formula & space group & case & theory & remark & result \\
\hline
the reaction SiH2I2* → SiH2I* + I* on Si-terminated TaSi2(10-12) precovered with 9.2 Cl per nm² & - & 1.53 nm² cell & rev-vdW-DF2 & not checked against measurements; the surface itself rearranges; the layer rearranges into a lower form than its reference; it may split as it lands; the layer rearranges into a higher form than its reference, and a lower one may exist; the layer has a lower arrangement that the search missed; may include a further rebuilding of the surface; the layer is metastable & surface reaction energy ΔE, each adsorbate in its own cell 1.09 eV \\
amorphous 1:3:6 indium-gallium-zinc oxide & - & O atom (bonded to 1 In, 1 Ga and 1 Zn; 2.63 Å from the defect) at an O vacancy holding one H (charge -1; as H on metal; the missing O was bonded to 1 Ga and 3 Zn; nearest metals Zn at 1.5 Å, Ga at 1.7 Å, Zn at 2.0 Å, Zn at 2.3 Å and Ga at 3.5 Å) & HSE06 on r2SCAN geometries & such values missed their lab check; a learned potential made the glass; metals trap two of the electrons, and in HSE06 such forms are almost never as stable as charge +1 & ¹⁷O quadrupolar coupling constant C_Q 5.22 MHz \\
amorphous SiO2 of low density & - & reaction Si-O + H2 → Si-H + H-O of one molecule with one Si-O bond, at one 1.62 Å bond picked as typical, with the attacked Si bonded to 4 O, and the leaving O to 2 Si at an angle of 129° to the bond & PBE0-D3(BJ) on r2SCAN+rVV10 geometries & not checked against measurements; the glass is a bond-switching model & energy of the pre-reaction complex relative to the gas-phase molecule and the bare glass -0.12 eV \\
the reaction CH3CH(CH3)OH* → CH3CH(CH2)OH* + H* on Ir(111) precovered with 1.9 (Cp) per nm² & - & 1.61 nm² cell & harmonic transition-state theory on r2SCAN+rVV10//rev-vdW-DF2 & the same calculation in rev-vdW-DF2 missed its lab check on clean surfaces' barriers; the layer has a lower arrangement that the search missed; may be too fast, as any rise to the separated fragments isn't counted & log₁₀ of the forward rate constant k$_f$ (s⁻¹) at 200 °C 5.5; log₁₀ of the forward rate constant k$_f$ (s⁻¹) at 300 °C 6.6; log₁₀ of the forward rate constant k$_f$ (s⁻¹) at 400 °C 7.4; log10 γ (reaction probability per gas-phase collision with the surface, no blocking by the layer, 300 °C) -2.6 \\
polar o-phase ZrO$_2$ (Pca21, No. 29) with S at an anion-site fraction of 1.56% & - & stress-free, Zr32O63S cell, uniform polarization reversal with the polar and spacer layers swapping roles & DFT-r2SCAN & not checked against measurements; the saddle didn't fully converge & ferroelectric switching barrier 49.3 meV per formula unit \\
an extra W atom in borosilicate glass with four B to 15 Si & - & charge 0, mean over cells' lowest sites & DFT-r2SCAN & this method missed its lab check; the glass is a bond-switching model & nearest-neighbour distance from W 1.85 Å \\
gaseous SeH(NHtBu) & - & name: (tert-butylamido)hydridoselenium & B2GP-PLYP-D3(BJ)//ωB97X-D3(BJ) & not checked against measurements; the ion is at best metastable & adiabatic ionization potential 7.65 eV \\
3C-GaP & - & Pt incorporated on the Ga sublattice, charge +1, spin 1, about Cs symmetry, nucleus: P with 1 Pt at 2.34 Å and 3 Ga at 2.38 to 2.39 Å, 2.34 Å from the atom with the most spin & DFT-HSE06 & the ground state is unsure; the isotropic part lacks core polarization & isotropic ³¹P hyperfine coupling constant 110 MHz; ³¹P anisotropic hyperfine coupling constant b (A∥ = a + 2b) 41.1 MHz \\
amorphous Ta2O5 with 4.7 OH per nm² & - & O atom (in C4H14N2OZr; bonded to H and Zr; accepting an H bond from O, donating an H bond to O) of the adsorbed product of the step O-Zr(NMe2)3* + H2O → O-Zr(NMe2)2(OH)* + HNMe2 (earlier: Zr(NMe2)4 binds at O-H and loses NMe2 as HNMe2), coverage 0.79 per nm² & r2SCAN+rVV10 & one small patch, and a learned potential made the glass; the surface is metastable, as it has a lower form; one NMe2 had taken a further hydrogen beforehand, which the equation doesn't show; the product may have lower forms & bond distance R(O–H) 0.97 Å; bond distance R(O–Zr) 1.95 Å; H···A contact length of the accepted hydrogen bond (D = O) 2.03 Å; H···O distance of the donated hydrogen bond 1.90 Å; vertical distance above the highest heavy atom of the adsorbate-free surface -0.4 Å \\
gas-phase ligand exchange Rh(hfac)(CO)2 + Zn(C2H5)2 → Rh(C2H5)(CO)2 + Zn(C2H5)(hfac) & - & hfac: hexafluoroacetylacetonate & transition-state theory with Eckart tunneling on PW6B95-D3(BJ)//ωB97X-D3(BJ) & not checked against measurements & log10 of the high-pressure-limit rate constant (cm³ molecule⁻¹ s⁻¹) at 100 °C -18.6; log10 of the high-pressure-limit rate constant (cm³ molecule⁻¹ s⁻¹) at 200 °C -18.1; log10 of the high-pressure-limit rate constant (cm³ molecule⁻¹ s⁻¹) at 300 °C -17.8; log10 of the high-pressure-limit rate constant (cm³ molecule⁻¹ s⁻¹) at 400 °C -17.5 \\
amorphous In-Ga-Zn oxide (In:Ga:Zn = 3:1:1) & - & O atom (bonded to 2 In and 1 Ga at 1.84 to 2.18 Å), defect-free, quenched sample 6 & LAK on r2SCAN geometries & such values missed their lab check; a learned potential made the glass & ¹⁷O quadrupolar coupling constant C_Q 3.46 MHz \\
diamond-cubic Ge & No. 227 & complex formed by C at a substitutional site and F in an interstitial position, at the measured lattice, charge -1, C2v symmetry, local vibrational mode: the 3rd highest of 3 & DFT-r2SCAN & the cell may be too small & Δω$_{harm}$ (¹²C→¹³C at defect C) -18.3 cm-1 \\
O vacancy near the interface of HfO$_2$/SiO$_2$ on Si(110) & - & 0.5 Å into the amorphous SiO2 from interface 1, the upper (110) face of Si against SiO2, total charge +1, reaction: among the atoms of Si-H-Si, a step that breaks Si-H and forms Si-Si and O-H & DFT-HSE06 & one path at one site in one model; a more direct path may be much lower; more than one step, with one saddle converged; the products have a lower arrangement; not checked against measurements & reverse reaction barrier 1.28 eV \\
the reaction RhCl(PF3)2* → RhCl(PF3)* + PF3* on Rh(211) & - & - & r2SCAN+rVV10//rev-vdW-DF2 & the same calculation in rev-vdW-DF2 missed its lab check; a bond is so stretched that an adsorbate may be little more than its pieces; it probably has a faster way to split; no saddle, as the path falls straight to the products; the slab's lower magnetic state isn't used & ΔE$_{max}$ of the proposed path vs. adsorbed reactant 0.14 eV \\
dissociation step *RuH(PF$_3$)$_3$ → *RuH(PF$_3$)$_2$ + *PF$_3$ on the (110) facet of RuAl terminated by both Al and Ru & - & - & harmonic transition-state theory on RPBE//rev-vdW-DF2 & an earlier saddle may be higher & log₁₀ of the forward rate constant k$_f$ (s⁻¹) at 200 °C 9.5; log₁₀ of the forward rate constant k$_f$ (s⁻¹) at 300 °C 10.0; log₁₀ of the forward rate constant k$_f$ (s⁻¹) at 400 °C 10.4; log10(k$_{rev}$/s⁻¹) at 300 °C, per site at unit coverages 5.2 \\
amorphous 1:1:2 indium-gallium-zinc oxide & - & O atom (neighbours Zn at 1.91 Å (which has 4 O), Zn at 1.93 Å (4 O), In at 2.06 Å (5 O)), defect-free, quenched sample 7 & r2SCAN ΔSCF & not checked against measurements; a learned potential made the glass & XPS chemical shift ΔE$_b$ of the O 1s level relative to its mean in the defect-free film -0.39 eV \\
initially bare GaAs(110), after adsorbing 17.7 H per nm² & - & reaction 1/2 H2(g) → H(surface), 1.35 nm² cell & r2SCAN+rVV10 & this method missed its lab check on metals; a rebuilt layer, which a real surface needn't reach & cumulative average reaction energy up to this coverage, starting from zero 0.11 eV; ΔE$_r$ averaged over the coverage interval starting at 13.3 nm⁻² and ending at this coverage 0.41 eV \\
TaN & No. 187 & one Cl atom captured by the Ta monovacancy & DFT-r2SCAN & not checked against measurements; the small cell strains the interstitial, raising its energy & common logarithm of the vacancy content per matrix atom that puts half of the Cl in Cl–vacancy complexes at 100 °C -77.6; common logarithm of the vacancy content per matrix atom that puts half of the Cl in Cl–vacancy complexes at 400 °C -43.2; common logarithm of the vacancy content per matrix atom that puts half of the Cl in Cl–vacancy complexes at 800 °C -27.2 \\
GaInZnO$_4$ & No. 160 & Ag incorporated on the In sublattice, ordered model, neutral, 2 unpaired electrons & PBEsol (partly with r2SCAN force constants) + T-matrix & not checked against measurements; leaves out scattering by the defect's spin or reorientation; the change in the bonds probably reaches beyond the atoms calculated; the real, disordered material conducts heat much less well & first (lowest) phonon-scattering resonance frequency, from phase shifts, whether sharp or broad 3.3 THz \\
amorphous CaMgSi2O6 & - & reaction Ca-O + HF → Ca-F + H-O of one molecule with one Ca-O bond, at one 2.43 Å bond picked as typical, with the attacked Ca bonded to 7 O, and the leaving O to 1 Si and 3 Ca at angles of 105°, 110° and 117° to the bond, in the product & r2SCAN+rVV10 & a learned potential made the glass; other bonds change too & distance between the attacked Ca and the leaving O 3.14 Å; d(Ca–F) between the attacked atom and the F from the molecule 2.27 Å; d(F_molecule–H_transferred) 1.33 Å; distance between the leaving O and the transferred H 1.03 Å \\
bare Ru(0001) surface & - & band of the antisymmetric C-H stretch of CH2 bonded to C and three Ru (one mode per cell) at the reacting site before the step Et* → CH2=CH2* + H* (earlier: Et is adsorbed alone), 1.0 nm² cell & rev-vdW-DF2 & - & mean bond length ⟨r⟩ of the stretching bonds 1.161 Å \\
wurtzite GaN & No. 186 & complex formed by Mn incorporated on the Ga sublattice and Li in an interstitial position, charge 0, spin 5/2, about Cs symmetry, nucleus: Ga with 4 N at 1.90 to 1.96 Å, 3.09 Å from the atom with the most spin, mean of 2 alike & PBEsol on HSE06 geometries & - & ⁶⁹Ga quadrupole coupling constant -9.69 MHz; net spin within the atom's Voronoi cell 0.018 electrons \\
bare Si(111), with adatoms and rest atoms (2×2) & - & C atom (bonded to 3 H and C) of intact adsorbed EtSH, coverage 0.65 per nm² & r2SCAN+rVV10 & the real surface's full reconstruction is left out; at best metastable, as a reacted form is lower & bond distance R(C–H) 1.09 Å; C–C bond length 1.52 Å; vertical distance above the highest heavy atom of the adsorbate-free surface 2.6 Å \\
4H-SiC & - & complex formed by B incorporated on the Si sublattice and Cl incorporated on the C sublattice, 4H polytype, charge +1, spin 1/2, on the hexagonal site of C and the quasi-cubic site of Si, about C1 symmetry, nucleus: Si with 3 C at 1.83 Å, 1 Cl at 2.48 Å and 3 Si at 2.64 Å, with the most spin & r2SCAN on HSE06 geometries & - & net spin within the atom's Voronoi cell 0.320 electrons \\